Calculated properties

the reaction Ru(acac)2(CO)2* → Ru(acac)2(CO)* + CO* on Ru(10-15) precovered with 4.1 CH3 per nm², 1.69 nm² cell, acac: acetylacetonate / harmonic transition-state theory on RPBE//rev-vdW-DF2 (remark: may be too fast, as any rise to the separated fragments isn't counted; the reactant is unbound in this method, so this means little) / decadic logarithm of the forward rate coefficient in s⁻¹ at 200 °C 12.4 / decadic logarithm of the forward rate coefficient in s⁻¹ at 300 °C 12.5 / decadic logarithm of the forward rate coefficient in s⁻¹ at 400 °C 12.6
ZrHCl<sub>3</sub>(ads) → ZrCl<sub>3</sub>(ads) + H(ads) on Al-terminated D023-ZrAl<sub>3</sub>(110) / harmonic transition-state theory on r²SCAN+rVV10//rev-vdW-DF2 (remark: the same calculation in rev-vdW-DF2 missed its lab check on barriers) / decadic logarithm of the forward rate coefficient in s⁻¹ at 200 °C 5.7 / decadic logarithm of the forward rate coefficient in s⁻¹ at 300 °C 7.1 / decadic logarithm of the forward rate coefficient in s⁻¹ at 400 °C 8.1 / log10 of the site-normalized backward rate constant in s⁻¹ at unit coverages, 300 °C 11.6
Rh–ring bond cleavage in adsorbed Rh(cyclo[C(CHCH<sub>3</sub>)CHCHCHCH]) on Rh(100), giving Rh* and cyclo[C(CHCH<sub>3</sub>)CHCHCHCH]* / harmonic transition-state theory on rev-vdW-DF2 (remark: this method missed its lab check on barriers; an adsorbate's ring lies on the surface, and has nearly left its metal; DFT didn't follow the whole path) / decadic logarithm of the forward rate coefficient in s⁻¹ at 200 °C 6.6 / decadic logarithm of the forward rate coefficient in s⁻¹ at 300 °C 7.6 / decadic logarithm of the forward rate coefficient in s⁻¹ at 400 °C 8.4
the reaction Ir(MeCp)(chd)* → Ir(MeCp)* + chd* on Ir(111) precovered with 3.7 NH per nm², 1.61 nm² cell, chd: 1,3-cyclohexadiene / harmonic transition-state theory on r²SCAN+rVV10//rev-vdW-DF2 (remark: the same calculation in rev-vdW-DF2 missed its lab check on clean surfaces' barriers; the layer has a lower arrangement that the search missed; the search may have missed a lower arrangement of the layer; the path may rise further; only an estimate, as no saddle converged; may be too fast, as any rise to the separated fragments isn't counted) / decadic logarithm of the forward rate coefficient in s⁻¹ at 200 °C 2.1 / decadic logarithm of the forward rate coefficient in s⁻¹ at 300 °C 4.0 / decadic logarithm of the forward rate coefficient in s⁻¹ at 400 °C 5.3 / log10 of the reactive sticking coefficient at 300 °C, neglecting site blocking by the layer -3.9
the reaction CH2CCC* → CH2C* + C2* on Co/Si-terminated CoSi2(110) / harmonic transition-state theory on r²SCAN+rVV10//rev-vdW-DF2 (remark: the same calculation in rev-vdW-DF2 missed its lab check on barriers; the barrier may be too low, as DFT didn't follow the whole path) / decadic logarithm of the forward rate coefficient in s⁻¹ at 200 °C -4.2 / decadic logarithm of the forward rate coefficient in s⁻¹ at 300 °C -1.1 / decadic logarithm of the forward rate coefficient in s⁻¹ at 400 °C 1.1 / log10 of the site-normalized backward rate constant in s⁻¹ at unit coverages, 300 °C 5.7
elementary step MoCl<sub>5</sub>(ads) + H(ads) → MoCl<sub>4</sub>(ads) + HCl(ads) on tetragonal MoSi<sub>2</sub>(110) (Mo/Si termination) / harmonic transition-state theory on RPBE//rev-vdW-DF2 (remark: the saddle is only one stage's, and another may be higher; DFT didn't follow the whole path) / log10 of the forward rate coefficient in s⁻¹ per surface site at 200 °C, for unit coverages of the reactants -5.7 / log10 of the forward rate coefficient in s⁻¹ per surface site at 300 °C, for unit coverages of the reactants -2.4 / log10 of the forward rate coefficient in s⁻¹ per surface site at 400 °C, for unit coverages of the reactants -0.1 / log10 of the site-normalized backward rate constant in s⁻¹ at unit coverages, 300 °C 2.2
the reaction HI* → H* + I* on Si-terminated ZrSi2(021) (axes c < a < b) / harmonic transition-state theory on r²SCAN+rVV10//rev-vdW-DF2 (remark: the same calculation in rev-vdW-DF2 missed its lab check on barriers; the saddle is mainly another motion than the bond's breaking) / decadic logarithm of the forward rate coefficient in s⁻¹ at 200 °C 11.5 / decadic logarithm of the forward rate coefficient in s⁻¹ at 300 °C 11.8 / decadic logarithm of the forward rate coefficient in s⁻¹ at 400 °C 12.0 / log10 of the site-normalized backward rate constant in s⁻¹ at unit coverages, 300 °C -6.7 / log10 of the probability of reaction per surface impingement from the gas at 300 °C -0.1
the reaction Hf(N(CH3)2)3(NH)* → Hf(N(CH3)2)3* + NH* on Hf/N-terminated HfN(100) / harmonic transition-state theory on r²SCAN+rVV10//rev-vdW-DF2 (remark: the same calculation in rev-vdW-DF2 missed its lab check on barriers) / decadic logarithm of the forward rate coefficient in s⁻¹ at 200 °C -10.4 / decadic logarithm of the forward rate coefficient in s⁻¹ at 300 °C -6.4 / decadic logarithm of the forward rate coefficient in s⁻¹ at 400 °C -3.6 / log10 of the site-normalized backward rate constant in s⁻¹ at unit coverages, 300 °C 9.6
the reaction CH3NH* → CH3* + NH* on Al-terminated NiAl(100) / harmonic transition-state theory on RPBE//rev-vdW-DF2 / decadic logarithm of the forward rate coefficient in s⁻¹ at 200 °C -7.9 / decadic logarithm of the forward rate coefficient in s⁻¹ at 300 °C -4.1 / decadic logarithm of the forward rate coefficient in s⁻¹ at 400 °C -1.3 / log10 of the site-normalized backward rate constant in s⁻¹ at unit coverages, 300 °C -9.3
dissociation of adsorbed cyclo[CH(SiI)CHCHCHCH] into adsorbed Cp and SiI on the Si-terminated HfSi(210) surface (lattice parameters b < c < a) / harmonic transition-state theory on rev-vdW-DF2 (remark: this method missed its lab check on barriers; the saddle has no imaginary mode on a rigid slab) / decadic logarithm of the forward rate coefficient in s⁻¹ at 200 °C 7.0 / decadic logarithm of the forward rate coefficient in s⁻¹ at 300 °C 7.9 / decadic logarithm of the forward rate coefficient in s⁻¹ at 400 °C 8.5 / log10 of the site-normalized backward rate constant in s⁻¹ at unit coverages, 300 °C 5.5
Langmuir–Hinshelwood step MoBr<sub>4</sub>* + H* → MoBr<sub>3</sub>* + HBr* on the (110) surface of Mo precovered with 10.7 H per nm², in-plane cell area 1.12 nm² / harmonic transition-state theory on RPBE//rev-vdW-DF2 (remark: it may split as it lands; the barrier may be too high, as the path starts above the reactants' lowest state; no saddle, and the path may rise further; may be too fast, as any rise to the separated fragments isn't counted) / log10 of the forward rate coefficient in s⁻¹ per surface site at 200 °C, for unit coverages of the reactants -17.1 / log10 of the forward rate coefficient in s⁻¹ per surface site at 300 °C, for unit coverages of the reactants -11.6 / log10 of the forward rate coefficient in s⁻¹ per surface site at 400 °C, for unit coverages of the reactants -7.7
surface decomposition of CH<sub>2</sub>NCH<sub>2</sub>* to CH<sub>2</sub>NCH* + H* on the Al termination of Ni<sub>2</sub>Al<sub>3</sub>(10-11) / harmonic transition-state theory on optB88-vdW//rev-vdW-DF2 (remark: the same calculation in rev-vdW-DF2 missed its lab check on barriers) / decadic logarithm of the forward rate coefficient in s⁻¹ at 200 °C 6.3 / decadic logarithm of the forward rate coefficient in s⁻¹ at 300 °C 7.5 / decadic logarithm of the forward rate coefficient in s⁻¹ at 400 °C 8.3 / log10 of the site-normalized backward rate constant in s⁻¹ at unit coverages, 300 °C 6.9
dissociation of adsorbed CH<sub>3</sub>NH<sub>2</sub> into adsorbed CH<sub>3</sub>NH and H on the Si/Ti-terminated Ti<sub>5</sub>Si<sub>3</sub>(0001) surface / harmonic transition-state theory on optB88-vdW//rev-vdW-DF2 (remark: the same calculation in rev-vdW-DF2 missed its lab check on barriers; the program warned about an electronic state) / decadic logarithm of the forward rate coefficient in s⁻¹ at 200 °C 6.5 / decadic logarithm of the forward rate coefficient in s⁻¹ at 300 °C 7.6 / decadic logarithm of the forward rate coefficient in s⁻¹ at 400 °C 8.4 / log10 of the site-normalized backward rate constant in s⁻¹ at unit coverages, 300 °C -8.2 / log10 of the probability of reaction per surface impingement from the gas at 300 °C 0.0
loss of one H atom from adsorbed CH<sub>3</sub>COH to the Pt(111) surface, leaving CH<sub>3</sub>CO* and H* / harmonic transition-state theory on rev-vdW-DF2 (remark: this method missed its lab check on barriers) / decadic logarithm of the forward rate coefficient in s⁻¹ at 200 °C 11.7 / decadic logarithm of the forward rate coefficient in s⁻¹ at 300 °C 11.9 / decadic logarithm of the forward rate coefficient in s⁻¹ at 400 °C 12.1 / log10 of the site-normalized backward rate constant in s⁻¹ at unit coverages, 300 °C 10.0
formation of CH<sub>2</sub>C(CH<sub>2</sub>)N* and CHC* from CH<sub>2</sub>C(CH<sub>2</sub>)NCHC* on the Si-terminated (111) face of NiSi<sub>2</sub> precoated with silicon at 15.6 at./nm², in-plane cell area 1.15 nm² / harmonic transition-state theory on r²SCAN+rVV10//rev-vdW-DF2 (remark: the same calculation in rev-vdW-DF2 missed its lab check on clean surfaces' barriers; the surface itself rearranges; the barrier may be too high, as the path starts above the reactants' lowest state) / decadic logarithm of the forward rate coefficient in s⁻¹ at 200 °C -1.5 / decadic logarithm of the forward rate coefficient in s⁻¹ at 300 °C 1.2 / decadic logarithm of the forward rate coefficient in s⁻¹ at 400 °C 3.1
the reaction Ta(NH)Br3* + H* → Ta(NH)Br2* + HBr* on N-terminated ε-TaN(10-11) / harmonic transition-state theory on rev-vdW-DF2 (remark: this method missed its lab check on barriers; the path's real top is probably higher; only an estimate, as no saddle converged) / log10 of the forward rate coefficient in s⁻¹ per surface site at 200 °C, for unit coverages of the reactants -6.0 / log10 of the forward rate coefficient in s⁻¹ per surface site at 300 °C, for unit coverages of the reactants -2.5 / log10 of the forward rate coefficient in s⁻¹ per surface site at 400 °C, for unit coverages of the reactants 0.0 / log10 of the site-normalized backward rate constant in s⁻¹ at unit coverages, 300 °C 11.1
the reaction NbI5* → NbI4* + I* on Si-terminated NbSi2(10-12) precovered with 9.8 H per nm², 1.53 nm² cell / harmonic transition-state theory on rev-vdW-DF2 (remark: this method missed its lab check on clean surfaces' barriers; the surface itself rearranges; the layer rearranges into a higher form than its reference, and a lower one may exist; may be too fast, as any rise to the separated fragments isn't counted) / decadic logarithm of the forward rate coefficient in s⁻¹ at 200 °C 10.1 / decadic logarithm of the forward rate coefficient in s⁻¹ at 300 °C 10.6 / decadic logarithm of the forward rate coefficient in s⁻¹ at 400 °C 10.9
the reaction Ru(Me-amd)2(CO)2* → Ru(Me-amd)(CO)2* + Me-amd* on Al-terminated RuAl(100) precovered with 13.6 H per nm², 1.61 nm² cell, Me-amd: N,N'-dimethylacetamidinate / harmonic transition-state theory on optB88-vdW//rev-vdW-DF2 (remark: the same calculation in rev-vdW-DF2 missed its lab check on clean surfaces' barriers; the barrier may be far too high, as the path may not begin at the reactant's lowest pose; DFT didn't follow the whole path; may be too fast, as any rise to the separated fragments isn't counted) / decadic logarithm of the forward rate coefficient in s⁻¹ at 200 °C 0.3 / decadic logarithm of the forward rate coefficient in s⁻¹ at 300 °C 2.5 / decadic logarithm of the forward rate coefficient in s⁻¹ at 400 °C 4.0
the reaction Al(CH3CH(CH2)CH3)3* + CuI* → Al(CH3CH(CH2)CH3)3I* + Cu* on Al/Cu-terminated η2-CuAl(001) (axes b < c < a) / harmonic transition-state theory on rev-vdW-DF2 (remark: this method missed its lab check on barriers; a pose with a barely broken bond is lower; only an estimate, as no saddle converged) / log10 of the forward rate coefficient in s⁻¹ per surface site at 200 °C, for unit coverages of the reactants 5.5 / log10 of the forward rate coefficient in s⁻¹ per surface site at 300 °C, for unit coverages of the reactants 6.6 / log10 of the forward rate coefficient in s⁻¹ per surface site at 400 °C, for unit coverages of the reactants 7.4
reaction Sc(N(CH3)2)3* + H* → Sc(N(CH3)2)2* + HN(CH3)2* on Al/Sc-terminated Al3Sc(111) precovered with 10.3 H per nm², in-plane cell area 2.03 nm² / harmonic transition-state theory on RPBE//rev-vdW-DF2 (remark: the surface itself rearranges; the barrier may be too low, as DFT didn't follow the whole path; DFT didn't follow the whole path; may be too fast, as any rise to the separated fragments isn't counted) / log10 of the forward rate coefficient in s⁻¹ per surface site at 200 °C, for unit coverages of the reactants 2.9 / log10 of the forward rate coefficient in s⁻¹ per surface site at 300 °C, for unit coverages of the reactants 4.7 / log10 of the forward rate coefficient in s⁻¹ per surface site at 400 °C, for unit coverages of the reactants 6.0
conversion of cyclo[C(CH<sub>3</sub>)(NCH<sub>3</sub>)N(CH<sub>3</sub>)SiH]* into SiHN(C(CH<sub>3</sub>)(NCH<sub>3</sub>))(CH<sub>3</sub>)* on nickel(111) / harmonic transition-state theory on rev-vdW-DF2 (remark: this method missed its lab check on barriers) / decadic logarithm of the forward rate coefficient in s⁻¹ at 200 °C 9.5 / decadic logarithm of the forward rate coefficient in s⁻¹ at 300 °C 10.0 / decadic logarithm of the forward rate coefficient in s⁻¹ at 400 °C 10.3 / log10(k<sub>rev</sub>/s⁻¹) at 300 °C 3.9
decomposition of adsorbed Si(CH<sub>3</sub>)<sub>3</sub>(OC(CH<sub>3</sub>)(CHC(CH<sub>3</sub>)(O))) to adsorbed acetylacetonate and adsorbed Si(CH<sub>3</sub>)<sub>3</sub> on Co(0001), acac: acetylacetonate / harmonic transition-state theory on r²SCAN+rVV10//rev-vdW-DF2 (remark: the same calculation in rev-vdW-DF2 missed its lab check on barriers) / decadic logarithm of the forward rate coefficient in s⁻¹ at 200 °C 0.7 / decadic logarithm of the forward rate coefficient in s⁻¹ at 300 °C 2.7 / decadic logarithm of the forward rate coefficient in s⁻¹ at 400 °C 4.1 / log10 of the site-normalized backward rate constant in s⁻¹ at unit coverages, 300 °C 1.4 / log10 of the probability of reaction per surface impingement from the gas at 300 °C 0.0
the reaction WOF4* → WOF3* + F* on Si-terminated tetragonal WSi2(112) precovered with 3.2 N(CH3)2 per nm², 1.24 nm² cell / harmonic transition-state theory on RPBE//rev-vdW-DF2 (remark: DFT didn't follow the whole path; may be too fast, as any rise to the separated fragments isn't counted; the reactant is unbound in this method, so this means little) / decadic logarithm of the forward rate coefficient in s⁻¹ at 200 °C 3.4 / decadic logarithm of the forward rate coefficient in s⁻¹ at 300 °C 4.9 / decadic logarithm of the forward rate coefficient in s⁻¹ at 400 °C 5.9
the reaction CH2NC* → CH2* + CN* on Si/Ti-terminated C54-TiSi2(131) (axes a < b < c) / harmonic transition-state theory on RPBE//rev-vdW-DF2 / decadic logarithm of the forward rate coefficient in s⁻¹ at 200 °C 0.5 / decadic logarithm of the forward rate coefficient in s⁻¹ at 300 °C 2.6 / decadic logarithm of the forward rate coefficient in s⁻¹ at 400 °C 4.1 / log10 of the site-normalized backward rate constant in s⁻¹ at unit coverages, 300 °C -2.2
reaction CH2C(CH2)NC* → CH2CCH2* + CN* on Ni-terminated δ-Ni2Si(100) (axes b < a < c) precovered with 7.6 Si per nm², in-plane cell area 1.05 nm² / harmonic transition-state theory on r²SCAN+rVV10//rev-vdW-DF2 (remark: the same calculation in rev-vdW-DF2 missed its lab check on clean surfaces' barriers; the barrier may be too high, as the path starts above the reactants' lowest state) / decadic logarithm of the forward rate coefficient in s⁻¹ at 200 °C 1.0 / decadic logarithm of the forward rate coefficient in s⁻¹ at 300 °C 3.2 / decadic logarithm of the forward rate coefficient in s⁻¹ at 400 °C 4.8 / log10 of the site-normalized backward rate constant in s⁻¹ at unit coverages, 300 °C 2.4
surface reaction RhCl(CO)<sub>2</sub>* → Rh(CO)<sub>2</sub>* + Cl* on RhAl (110), Al/Rh-terminated, carrying 5.9 Cl per nm² beforehand, in-plane cell area 1.01 nm² / harmonic transition-state theory on rev-vdW-DF2 (remark: this method missed its lab check on clean surfaces' barriers; an adsorbed state may be short-lived; the saddle has no imaginary mode on a rigid slab; may be too fast, as any rise to the separated fragments isn't counted) / decadic logarithm of the forward rate coefficient in s⁻¹ at 200 °C 12.7 / decadic logarithm of the forward rate coefficient in s⁻¹ at 300 °C 12.6 / decadic logarithm of the forward rate coefficient in s⁻¹ at 400 °C 12.6
the reaction SiHN(C(CH3)(NCH(CH3)2))(CH(CH3)2)* → SiN(C(CH3)(NCH(CH3)2))(CH(CH3)2)* + H* on Ni/Si-terminated NiSi(010) (axes b < a < c) / harmonic transition-state theory on r²SCAN+rVV10//rev-vdW-DF2 (remark: the same calculation in rev-vdW-DF2 missed its lab check on barriers) / decadic logarithm of the forward rate coefficient in s⁻¹ at 200 °C 8.1 / decadic logarithm of the forward rate coefficient in s⁻¹ at 300 °C 9.0 / decadic logarithm of the forward rate coefficient in s⁻¹ at 400 °C 9.6
reaction MoH2(Cp)* → MoH(Cp)* + H* on Si-terminated Mo5Si3(110) / harmonic transition-state theory on optB88-vdW//rev-vdW-DF2 (remark: the same calculation in rev-vdW-DF2 missed its lab check on barriers) / decadic logarithm of the forward rate coefficient in s⁻¹ at 200 °C 13.0 / decadic logarithm of the forward rate coefficient in s⁻¹ at 300 °C 13.0 / decadic logarithm of the forward rate coefficient in s⁻¹ at 400 °C 13.0 / log10 of the site-normalized backward rate constant in s⁻¹ at unit coverages, 300 °C 10.1
the reaction SiCl4* → SiCl3* + Cl* on Si-terminated IrSi(011) (axes b < a < c) precovered with 5.1 F per nm², 1.57 nm² cell / harmonic transition-state theory on rev-vdW-DF2 (remark: this method missed its lab check on clean surfaces' barriers; the barrier may be too high, as the path starts above the reactants' lowest state; the surface itself rearranges; the layer rearranges into a higher form than its reference, and a lower one may exist; may be too fast, as any rise to the separated fragments isn't counted) / decadic logarithm of the forward rate coefficient in s⁻¹ at 200 °C -9.0 / decadic logarithm of the forward rate coefficient in s⁻¹ at 300 °C -5.4 / decadic logarithm of the forward rate coefficient in s⁻¹ at 400 °C -2.8 / log10 of the reactive sticking coefficient at 300 °C, neglecting site blocking by the layer -17.7
CH<sub>3</sub>N(CH<sub>2</sub>)CH<sub>3</sub>(ads) → CH<sub>3</sub>N(CH)CH<sub>3</sub>(ads) + H(ads) on Al/Cu-terminated θ-CuAl<sub>2</sub>(101) / harmonic transition-state theory on rev-vdW-DF2 (remark: this method missed its lab check on barriers) / decadic logarithm of the forward rate coefficient in s⁻¹ at 200 °C 4.1 / decadic logarithm of the forward rate coefficient in s⁻¹ at 300 °C 6.0 / decadic logarithm of the forward rate coefficient in s⁻¹ at 400 °C 7.3 / log10 of the site-normalized backward rate constant in s⁻¹ at unit coverages, 300 °C 9.5